Relaxed structures from a DFT study of a neutral Si atom on As's site in clean GaAs(111)A-2×2

They can include metastable forms and reference structures, such as a clean host or a free molecule. Learned potentials proposed many of the starting structures, and made any amorphous part.

A slab (As59Ga57H9Si), relaxed in r2SCAN+rVV10 with the first 33 atoms held:
126
Lattice="13.834 0 0 6.917 11.9806 0 0 0 27.5" pbc="T T F"
H 11.528 0 6
H 1.153 1.997 6
H 8.07 1.997 6
H 4.611 3.994 6
H 8.07 5.99 6
H 14.987 5.99 6
H 11.528 7.987 6
H 8.07 9.984 6
H 14.987 9.984 6
As 4.611 0 7.53
As 11.528 0 7.53
As 1.153 1.997 7.53
As 8.07 1.997 7.53
As 4.611 3.994 7.53
As 11.528 3.994 7.53
As 8.07 5.99 7.53
As 14.987 5.99 7.53
As 4.611 7.987 7.53
As 11.528 7.987 7.53
As 8.07 9.984 7.53
As 14.987 9.984 7.53
Ga 0 0 8.345
Ga 6.917 0 8.345
Ga 3.458 1.997 8.345
Ga 10.375 1.997 8.345
Ga 6.917 3.994 8.345
Ga 13.834 3.994 8.345
Ga 3.459 5.99 8.345
Ga 10.376 5.99 8.345
Ga 6.917 7.987 8.345
Ga 13.834 7.987 8.345
Ga 10.376 9.984 8.345
Ga 17.293 9.984 8.345
As 0 0 10.773
As 6.967 0.001 10.792
As 3.435 2.039 10.791
As 10.35 1.954 10.792
As 6.917 3.993 10.775
As 13.886 3.993 10.791
As 3.435 5.946 10.792
As 10.35 6.032 10.791
As 6.967 7.986 10.792
As 13.834 7.987 10.773
As 10.35 9.938 10.791
As 17.267 10.027 10.791
Ga 5.754 1.978 11.576
Ga 12.67 2.016 11.569
Ga 9.244 3.993 11.576
Ga 5.754 6.008 11.576
Ga 12.671 5.97 11.57
Ga 16.162 7.986 11.57
Ga 5.753 9.964 11.57
Ga 12.67 10.003 11.569
Ga 9.246 11.979 11.57
Ga 9.222 0.001 11.701
Ga 2.308 3.992 11.702
Ga 9.222 7.984 11.702
As 5.765 1.996 14.032
As 12.681 1.997 14.024
As 9.223 3.992 14.032
As 5.766 5.988 14.032
As 12.682 5.986 14.025
As 16.143 7.986 14.025
As 5.764 9.98 14.025
As 12.681 9.984 14.024
As 9.226 11.978 14.024
As 9.221 0.002 14.116
As 2.311 3.992 14.116
As 9.222 7.982 14.116
Ga 11.542 -0.001 14.861
Ga 1.148 1.983 14.86
Ga 8.062 2.01 14.882
Ga 4.628 3.992 14.882
Ga 11.529 3.992 14.868
Ga 8.063 5.975 14.882
Ga 14.982 6.001 14.862
Ga 4.613 7.985 14.869
Ga 11.543 7.985 14.86
Ga 8.064 9.993 14.861
Ga 14.981 9.972 14.861
Ga 11.53 11.979 14.868
As 11.526 0.004 17.3
As 1.16 1.994 17.299
As 8.059 2.014 17.319
As 4.633 3.991 17.32
As 11.53 3.988 17.318
As 8.061 5.971 17.32
As 14.993 5.992 17.301
As 4.616 7.979 17.319
As 11.527 7.979 17.299
As 8.065 9.979 17.301
As 14.985 9.988 17.3
As 11.533 11.977 17.319
Ga 13.833 0.001 18.106
Ga 13.834 7.989 18.106
Ga 6.93 0.01 18.181
Ga 3.46 2.01 18.177
Ga 10.36 1.99 18.18
Ga 6.917 3.994 18.249
Ga 13.85 3.994 18.157
Ga 3.458 5.974 18.182
Ga 10.363 5.996 18.175
Ga 6.931 7.98 18.181
Ga 10.367 9.97 18.157
Ga 17.287 9.993 18.156
As 14.17 3.977 20.637
As 13.841 7.987 20.605
As 10.222 9.683 20.639
As 17.147 10.237 20.64
As 6.915 11.974 20.605
As 10.261 1.76 20.655
As 3.334 2.178 20.654
Ga 12.602 2.173 20.695
Si 6.918 3.991 20.701
As 3.332 5.758 20.656
Ga 12.636 5.831 20.701
As 10.281 6.189 20.653
As 7.184 7.981 20.656
Ga 16.312 7.993 20.701
Ga 19.508 9.837 20.7
Ga 12.568 10.142 20.693
Ga 9.384 11.939 20.698
As 14.097 11.962 20.655
Ga 5.728 1.923 20.765
Ga 9.304 3.988 20.765
Ga 5.714 6.079 20.758

A slab (As59Ga57H9Si, net moment 1 μB), relaxed in r2SCAN+rVV10 with the first 33 atoms held:
126
Lattice="13.834 0 0 6.917 11.9806 0 0 0 27.5" pbc="T T F"
H 11.528 0 6
H 1.153 1.997 6
H 8.07 1.997 6
H 4.611 3.994 6
H 8.07 5.99 6
H 14.987 5.99 6
H 11.528 7.987 6
H 8.07 9.984 6
H 14.987 9.984 6
As 4.611 0 7.53
As 11.528 0 7.53
As 1.153 1.997 7.53
As 8.07 1.997 7.53
As 4.611 3.994 7.53
As 11.528 3.994 7.53
As 8.07 5.99 7.53
As 14.987 5.99 7.53
As 4.611 7.987 7.53
As 11.528 7.987 7.53
As 8.07 9.984 7.53
As 14.987 9.984 7.53
Ga 0 0 8.345
Ga 6.917 0 8.345
Ga 3.458 1.997 8.345
Ga 10.375 1.997 8.345
Ga 6.917 3.994 8.345
Ga 13.834 3.994 8.345
Ga 3.459 5.99 8.345
Ga 10.376 5.99 8.345
Ga 6.917 7.987 8.345
Ga 13.834 7.987 8.345
Ga 10.376 9.984 8.345
Ga 17.293 9.984 8.345
As 0 0 10.773
As 6.966 0 10.793
As 3.432 2.041 10.791
As 10.35 1.953 10.791
As 6.916 3.994 10.774
As 13.885 3.995 10.791
As 3.433 5.947 10.792
As 10.351 6.034 10.791
As 6.968 7.986 10.792
As 13.834 7.988 10.774
As 10.35 9.941 10.792
As 17.268 10.027 10.792
Ga 2.328 0 11.572
Ga 5.751 1.978 11.57
Ga 12.671 2.017 11.568
Ga 9.245 3.994 11.569
Ga 5.753 6.009 11.572
Ga 12.67 5.971 11.572
Ga 16.161 7.987 11.573
Ga 5.755 9.963 11.569
Ga 12.67 10.002 11.573
Ga 9.222 -0.001 11.701
Ga 2.305 3.994 11.701
Ga 9.224 7.986 11.701
As 2.307 0.001 14.029
As 5.761 1.998 14.026
As 12.682 2.001 14.022
As 9.226 3.996 14.023
As 5.763 5.992 14.029
As 12.679 5.987 14.029
As 16.14 7.987 14.03
As 5.766 9.982 14.025
As 12.68 9.983 14.031
As 9.223 0.002 14.115
As 16.137 3.995 14.117
As 9.224 7.986 14.117
Ga 4.613 0.001 14.865
Ga 11.546 0.002 14.854
Ga 1.145 1.985 14.865
Ga 8.062 2.013 14.857
Ga 4.621 3.995 14.866
Ga 11.528 3.991 14.871
Ga 8.064 5.977 14.865
Ga 14.977 6.002 14.868
Ga 4.612 7.989 14.864
Ga 11.542 7.983 14.869
Ga 8.066 9.994 14.865
Ga 14.981 9.974 14.865
As 4.613 0.001 17.317
As 11.532 0.016 17.29
As 8.082 2.006 17.293
As 14.986 1.998 17.307
As 4.605 3.999 17.31
As 11.52 3.978 17.321
As 8.07 5.989 17.308
As 14.978 5.984 17.312
As 4.612 7.99 17.318
As 11.526 7.975 17.313
As 8.076 9.982 17.308
As 14.989 9.988 17.308
Ga 6.935 0.018 18.149
Ga 6.914 3.991 18.105
Ga 13.834 7.988 18.11
Ga 17.301 10.011 18.146
Ga 6.918 11.978 18.105
Ga 3.452 2.005 18.166
Ga 10.366 1.977 18.23
Ga 13.831 3.984 18.177
Ga 10.368 5.979 18.177
Ga 17.279 5.99 18.168
Ga 6.93 7.986 18.165
Ga 10.38 9.971 18.168
As 7.246 0.058 20.638
As 6.869 4.021 20.607
As 13.833 7.993 20.612
As 17.188 10.308 20.636
As 6.962 11.963 20.606
Si 10.241 1.752 20.663
Ga 5.673 1.863 20.706
As 3.314 2.237 20.654
As 14.095 3.957 20.659
Ga 12.581 5.812 20.723
As 17.123 5.805 20.66
Ga 5.65 6.171 20.706
As 10.212 6.176 20.66
As 7.205 7.986 20.653
Ga 16.307 8.06 20.707
As 10.286 9.736 20.658
Ga 5.705 9.844 20.706
Ga 12.645 10.163 20.705
Ga 9.431 11.966 20.705
Ga 12.575 2.074 20.775
Ga 9.326 3.924 20.781

A slab (As59Ga57H9Si), relaxed in r2SCAN+rVV10 with the first 33 atoms held:
126
Lattice="13.834 0 0 6.917 11.9806 0 0 0 27.5" pbc="T T F"
H 11.528 0 6
H 1.153 1.997 6
H 8.07 1.997 6
H 4.611 3.994 6
H 8.07 5.99 6
H 14.987 5.99 6
H 11.528 7.987 6
H 8.07 9.984 6
H 14.987 9.984 6
As 4.611 0 7.53
As 11.528 0 7.53
As 1.153 1.997 7.53
As 8.07 1.997 7.53
As 4.611 3.994 7.53
As 11.528 3.994 7.53
As 8.07 5.99 7.53
As 14.987 5.99 7.53
As 4.611 7.987 7.53
As 11.528 7.987 7.53
As 8.07 9.984 7.53
As 14.987 9.984 7.53
Ga 0 0 8.345
Ga 6.917 0 8.345
Ga 3.458 1.997 8.345
Ga 10.375 1.997 8.345
Ga 6.917 3.994 8.345
Ga 13.834 3.994 8.345
Ga 3.459 5.99 8.345
Ga 10.376 5.99 8.345
Ga 6.917 7.987 8.345
Ga 13.834 7.987 8.345
Ga 10.376 9.984 8.345
Ga 17.293 9.984 8.345
As 0 0 10.774
As 6.968 0.001 10.79
As 3.434 2.037 10.788
As 10.35 1.953 10.79
As 6.919 3.991 10.773
As 13.885 3.992 10.791
As 3.435 5.947 10.792
As 10.353 6.031 10.788
As 6.966 7.986 10.792
As 13.834 7.987 10.774
As 10.352 9.939 10.791
As 17.269 10.024 10.787
Ga 5.751 1.977 11.578
Ga 12.668 2.015 11.575
Ga 9.247 3.995 11.578
Ga 5.756 6.005 11.576
Ga 12.671 5.97 11.572
Ga 16.162 7.987 11.571
Ga 5.753 9.965 11.571
Ga 12.672 10.004 11.575
Ga 9.245 11.979 11.572
Ga 2.308 3.99 11.699
Ga 9.224 7.983 11.699
Ga 16.141 11.979 11.701
As 5.783 1.99 14.024
As 12.677 1.994 14.03
As 9.219 3.974 14.024
As 5.769 5.982 14.031
As 12.68 5.982 14.027
As 16.143 7.988 14.026
As 12.686 9.986 14.03
As 19.595 9.982 14.026
As 9.23 11.977 14.027
As 9.215 0.012 14.108
As 2.312 3.988 14.113
As 9.224 7.979 14.113
Ga 4.619 0.007 14.874
Ga 1.145 1.982 14.859
Ga 4.633 3.978 14.871
Ga 11.518 3.99 14.874
Ga 8.072 5.964 14.871
Ga 14.983 6 14.853
Ga 4.615 7.981 14.861
Ga 11.545 7.986 14.859
Ga 8.063 9.992 14.853
Ga 14.989 9.983 14.87
Ga 18.445 11.978 14.87
Ga 8.062 2.011 14.957
As 11.528 0.009 17.314
As 1.159 1.993 17.301
Si 8.073 1.991 17.327
As 4.626 3.993 17.315
As 11.538 3.972 17.327
As 8.063 5.977 17.314
As 14.992 5.989 17.292
As 4.615 7.981 17.313
As 11.529 7.98 17.301
As 8.068 9.979 17.292
As 14.979 9.989 17.314
As 11.542 11.961 17.327
Ga 6.946 3.943 18.116
Ga 13.837 7.988 18.101
Ga 6.915 11.978 18.101
Ga 6.959 0.059 18.17
Ga 3.463 2 18.157
Ga 10.303 1.99 18.17
Ga 13.849 4 18.155
Ga 3.451 5.979 18.158
Ga 10.371 5.988 18.158
Ga 6.931 7.988 18.158
Ga 10.362 9.974 18.155
Ga 17.284 9.999 18.159
As 3.335 2.217 20.647
As 6.92 3.987 20.638
As 14.135 3.979 20.639
As 3.324 5.724 20.641
As 10.246 6.208 20.647
As 7.215 7.97 20.641
As 13.837 7.98 20.599
As 10.238 9.715 20.638
As 6.922 11.975 20.6
As 10.25 1.725 20.684
Ga 5.701 1.832 20.721
Ga 12.586 2.157 20.712
Ga 9.396 3.966 20.722
Ga 12.609 5.828 20.703
Ga 5.683 6.132 20.705
Ga 16.312 7.969 20.705
Ga 5.694 9.825 20.705
Ga 12.59 10.146 20.712
As 17.164 10.207 20.652
Ga 9.399 11.962 20.703
As 14.132 11.953 20.684

A slab (As59Ga57H9Si), relaxed in r2SCAN+rVV10 with the first 33 atoms held:
126
Lattice="13.834 0 0 6.917 11.9806 0 0 0 27.5" pbc="T T F"
H 11.528 0 6
H 1.153 1.997 6
H 8.07 1.997 6
H 4.611 3.994 6
H 8.07 5.99 6
H 14.987 5.99 6
H 11.528 7.987 6
H 8.07 9.984 6
H 14.987 9.984 6
As 4.611 0 7.53
As 11.528 0 7.53
As 1.153 1.997 7.53
As 8.07 1.997 7.53
As 4.611 3.994 7.53
As 11.528 3.994 7.53
As 8.07 5.99 7.53
As 14.987 5.99 7.53
As 4.611 7.987 7.53
As 11.528 7.987 7.53
As 8.07 9.984 7.53
As 14.987 9.984 7.53
Ga 0 0 8.345
Ga 6.917 0 8.345
Ga 3.458 1.997 8.345
Ga 10.375 1.997 8.345
Ga 6.917 3.994 8.345
Ga 13.834 3.994 8.345
Ga 3.459 5.99 8.345
Ga 10.376 5.99 8.345
Ga 6.917 7.987 8.345
Ga 13.834 7.987 8.345
Ga 10.376 9.984 8.345
Ga 17.293 9.984 8.345
As 0.001 -0.001 10.771
As 6.969 0 10.792
As 3.434 2.039 10.792
As 10.352 1.955 10.791
As 6.916 3.993 10.772
As 13.882 3.993 10.791
As 3.433 5.946 10.792
As 10.353 6.029 10.79
As 6.968 7.986 10.793
As 13.835 7.987 10.772
As 10.351 9.939 10.793
As 17.268 10.026 10.792
Ga 2.327 -0.001 11.571
Ga 5.754 1.978 11.572
Ga 12.672 2.013 11.576
Ga 9.242 3.992 11.576
Ga 5.753 6.007 11.572
Ga 12.673 5.973 11.576
Ga 16.161 7.986 11.572
Ga 5.754 9.965 11.571
Ga 12.672 10.002 11.572
Ga 9.226 0.002 11.702
Ga 16.137 3.992 11.702
Ga 9.225 7.983 11.7
As 2.306 0 14.027
As 5.768 1.993 14.029
As 12.674 2.009 14.023
As 9.243 3.989 14.023
As 5.768 5.987 14.029
As 12.675 5.97 14.023
As 16.141 7.982 14.029
As 5.764 9.984 14.027
As 12.682 9.979 14.029
As 9.227 0.003 14.117
As 16.135 3.991 14.117
As 9.227 7.979 14.115
Ga 11.549 0.01 14.87
Ga 8.07 2.018 14.87
Ga 14.968 1.984 14.87
Ga 4.62 3.99 14.861
Ga 8.071 5.964 14.866
Ga 14.968 6.001 14.87
Ga 4.614 7.985 14.86
Ga 11.55 7.973 14.867
Ga 8.066 9.99 14.857
Ga 14.985 9.974 14.861
Ga 11.529 11.978 14.859
Ga 11.529 3.992 14.954
As 11.517 0.009 17.314
As 8.079 1.985 17.314
As 14.985 2.011 17.314
As 4.613 3.99 17.305
Si 11.536 3.981 17.333
As 8.088 5.99 17.31
As 14.993 5.977 17.314
As 4.622 7.983 17.312
As 11.519 7.971 17.31
As 8.069 9.985 17.3
As 14.989 9.98 17.305
As 11.527 11.97 17.312
Ga 13.827 0.012 18.102
Ga 6.924 3.993 18.099
Ga 13.831 7.981 18.099
Ga 6.923 0.003 18.16
Ga 3.448 2.003 18.162
Ga 10.395 2.054 18.169
Ga 13.775 4.006 18.169
Ga 10.405 5.94 18.168
Ga 17.287 5.987 18.16
Ga 6.934 7.987 18.161
Ga 10.368 9.969 18.16
Ga 17.292 9.997 18.162
As 0 -0.001 20.605
As 6.924 3.985 20.604
As 3.324 5.73 20.646
As 7.219 7.97 20.646
As 13.837 7.976 20.604
As 10.239 9.713 20.646
As 14.127 11.966 20.647
As 10.233 1.717 20.671
Ga 5.689 1.841 20.705
As 3.323 2.216 20.651
Ga 12.581 2.171 20.722
Ga 9.408 3.97 20.721
As 14.148 3.977 20.671
Ga 12.607 5.817 20.723
Ga 5.679 6.139 20.707
As 10.243 6.219 20.66
Ga 16.311 7.974 20.707
Ga 5.7 9.828 20.706
Ga 12.595 10.131 20.706
As 17.17 10.211 20.651
Ga 9.39 11.958 20.705

A slab (As59Ga57H9Si, net moment 0.2 μB), relaxed in r2SCAN+rVV10 with the first 33 atoms held:
126
Lattice="13.834 0 0 6.917 11.9806 0 0 0 27.5" pbc="T T F"
H 11.528 0 6
H 1.153 1.997 6
H 8.07 1.997 6
H 4.611 3.994 6
H 8.07 5.99 6
H 14.987 5.99 6
H 11.528 7.987 6
H 8.07 9.984 6
H 14.987 9.984 6
As 4.611 0 7.53
As 11.528 0 7.53
As 1.153 1.997 7.53
As 8.07 1.997 7.53
As 4.611 3.994 7.53
As 11.528 3.994 7.53
As 8.07 5.99 7.53
As 14.987 5.99 7.53
As 4.611 7.987 7.53
As 11.528 7.987 7.53
As 8.07 9.984 7.53
As 14.987 9.984 7.53
Ga 0 0 8.345
Ga 6.917 0 8.345
Ga 3.458 1.997 8.345
Ga 10.375 1.997 8.345
Ga 6.917 3.994 8.345
Ga 13.834 3.994 8.345
Ga 3.459 5.99 8.345
Ga 10.376 5.99 8.345
Ga 6.917 7.987 8.345
Ga 13.834 7.987 8.345
Ga 10.376 9.984 8.345
Ga 17.293 9.984 8.345
As 0 -0.001 10.772
As 6.969 0.005 10.79
As 3.437 2.034 10.79
As 10.348 1.971 10.781
As 6.932 3.992 10.765
As 13.875 3.992 10.79
As 3.436 5.947 10.79
As 10.351 6.013 10.78
As 6.969 7.979 10.791
As 13.835 7.986 10.772
As 10.353 9.938 10.789
As 17.271 10.024 10.788
Ga 5.758 1.989 11.576
Ga 12.661 2.012 11.578
Ga 5.758 5.995 11.577
Ga 12.663 5.975 11.578
Ga 16.162 7.986 11.569
Ga 5.758 9.96 11.567
Ga 12.675 10.005 11.567
Ga 9.245 11.976 11.57
Ga 9.232 0.01 11.693
Ga 2.304 3.991 11.689
Ga 9.241 3.995 11.652
Ga 9.231 7.973 11.693
As 5.773 1.98 14.031
As 12.685 2.006 14.032
Si 9.23 3.987 14.028
As 5.777 5.993 14.032
As 12.69 5.973 14.032
As 16.147 7.983 14.025
As 5.765 9.978 14.022
As 12.683 9.978 14.023
As 9.226 11.973 14.025
As 9.215 0.002 14.108
As 2.311 3.988 14.107
As 9.216 7.974 14.11
Ga 11.538 0.006 14.845
Ga 8.096 2.07 14.834
Ga 4.635 3.988 14.847
Ga 11.458 3.996 14.838
Ga 8.099 5.919 14.839
Ga 11.54 7.975 14.846
Ga 14.986 9.974 14.85
Ga 1.146 1.981 14.853
Ga 14.983 6 14.853
Ga 4.615 7.982 14.858
Ga 8.066 9.987 14.851
Ga 11.53 11.978 14.856
As 1.159 1.993 17.299
As 8.069 1.98 17.29
As 4.62 3.986 17.296
As 11.547 3.985 17.304
As 8.071 5.994 17.292
As 14.993 5.983 17.299
As 4.619 7.98 17.312
As 11.529 7.975 17.294
As 8.071 9.977 17.296
As 14.99 9.979 17.297
As 11.535 11.969 17.312
As 18.446 11.979 17.293
Ga 6.931 3.989 18.102
Ga 13.834 7.983 18.101
Ga 6.917 11.979 18.101
Ga 6.934 -0.001 18.171
Ga 3.459 2.001 18.16
Ga 10.367 1.995 18.157
Ga 13.847 3.991 18.172
Ga 3.459 5.975 18.159
Ga 10.37 5.983 18.16
Ga 6.933 7.983 18.173
Ga 10.371 9.966 18.157
Ga 17.29 9.992 18.158
As 10.238 1.734 20.648
As 3.326 2.225 20.649
As 6.922 3.985 20.606
As 3.321 5.729 20.648
As 13.836 7.978 20.602
As 10.235 9.72 20.646
As 17.158 10.214 20.647
As 6.92 11.974 20.6
Ga 5.688 1.834 20.708
Ga 12.592 2.151 20.706
Ga 9.402 3.979 20.71
As 14.134 3.981 20.662
Ga 12.603 5.824 20.71
Ga 5.678 6.139 20.708
As 10.243 6.22 20.653
As 7.21 7.977 20.662
Ga 16.316 7.972 20.704
Ga 5.685 9.823 20.708
Ga 12.59 10.132 20.71
Ga 9.401 11.965 20.703
As 14.126 11.963 20.661

A slab (As59Ga57H9Si, net moment 0.5 μB), relaxed in r2SCAN+rVV10 with the first 33 atoms held:
126
Lattice="13.834 0 0 6.917 11.9806 0 0 0 27.5" pbc="T T F"
H 11.528 0 6
H 1.153 1.997 6
H 8.07 1.997 6
H 4.611 3.994 6
H 8.07 5.99 6
H 14.987 5.99 6
H 11.528 7.987 6
H 8.07 9.984 6
H 14.987 9.984 6
As 4.611 0 7.53
As 11.528 0 7.53
As 1.153 1.997 7.53
As 8.07 1.997 7.53
As 4.611 3.994 7.53
As 11.528 3.994 7.53
As 8.07 5.99 7.53
As 14.987 5.99 7.53
As 4.611 7.987 7.53
As 11.528 7.987 7.53
As 8.07 9.984 7.53
As 14.987 9.984 7.53
Ga 0 0 8.345
Ga 6.917 0 8.345
Ga 3.458 1.997 8.345
Ga 10.375 1.997 8.345
Ga 6.917 3.994 8.345
Ga 13.834 3.994 8.345
Ga 3.459 5.99 8.345
Ga 10.376 5.99 8.345
Ga 6.917 7.987 8.345
Ga 13.834 7.987 8.345
Ga 10.376 9.984 8.345
Ga 17.293 9.984 8.345
As 13.83 -0.001 10.772
As 10.348 1.943 10.782
As 3.438 2.032 10.788
As 6.921 3.987 10.772
As 13.881 3.991 10.788
As 3.436 5.952 10.789
As 10.355 6.026 10.788
As 6.961 7.987 10.789
As 13.837 7.99 10.772
As 10.354 9.942 10.788
As 17.265 10.032 10.781
As 13.894 11.978 10.782
Ga 5.759 1.967 11.576
Ga 12.663 2.015 11.577
Ga 9.251 3.983 11.576
Ga 5.757 6.003 11.571
Ga 12.676 5.975 11.57
Ga 16.166 7.995 11.577
Ga 12.675 10.009 11.577
Ga 19.578 9.965 11.577
Ga 9.239 11.977 11.57
Ga 2.309 3.991 11.688
Ga 9.223 7.983 11.688
Ga 9.221 0.002 11.751
As 5.775 1.997 14.028
As 12.689 1.981 14.03
As 9.217 3.984 14.028
As 5.765 5.989 14.025
As 12.683 5.982 14.024
As 16.132 7.987 14.03
As 5.768 9.99 14.03
As 12.69 9.969 14.03
As 9.229 11.975 14.024
As 2.311 3.989 14.105
As 9.224 7.98 14.105
Si 16.145 11.971 14.099
Ga 11.472 0.001 14.832
Ga 8.099 1.946 14.827
Ga 11.528 3.981 14.848
Ga 18.441 7.994 14.849
Ga 15.013 10.033 14.832
Ga 11.54 11.974 14.848
Ga 1.15 1.983 14.851
Ga 4.627 3.989 14.853
Ga 8.066 5.974 14.853
Ga 14.985 6 14.851
Ga 11.541 7.983 14.852
Ga 8.062 9.99 14.851
As 1.16 1.988 17.296
As 8.07 1.996 17.283
As 4.616 3.987 17.296
As 11.531 3.979 17.305
As 8.073 5.983 17.296
As 14.989 5.983 17.296
As 4.613 7.984 17.305
As 11.532 7.977 17.297
As 8.075 9.978 17.296
As 14.986 9.967 17.288
As 11.539 11.971 17.305
As 18.46 11.973 17.288
Ga 6.921 3.987 18.107
Ga 13.838 7.984 18.11
Ga 6.918 11.976 18.109
Ga 3.46 1.997 18.157
Ga 10.366 1.971 18.155
Ga 13.846 3.987 18.156
Ga 3.456 5.979 18.156
Ga 10.375 5.989 18.158
Ga 6.928 7.984 18.156
Ga 10.375 9.97 18.156
Ga 17.284 9.999 18.155
Ga 13.86 11.975 18.155
As 10.237 1.734 20.648
As 3.327 2.228 20.645
As 6.92 3.988 20.608
As 14.128 3.981 20.643
As 3.32 5.73 20.643
As 10.242 6.219 20.646
As 7.212 7.977 20.644
As 13.836 7.977 20.612
As 10.238 9.723 20.644
As 17.159 10.215 20.648
As 6.925 11.974 20.612
As 14.13 11.969 20.648
Ga 5.688 1.834 20.701
Ga 12.593 2.146 20.701
Ga 9.401 3.978 20.702
Ga 12.602 5.827 20.706
Ga 5.676 6.143 20.7
Ga 16.316 7.975 20.703
Ga 5.686 9.824 20.702
Ga 12.595 10.136 20.698
Ga 9.403 11.968 20.706
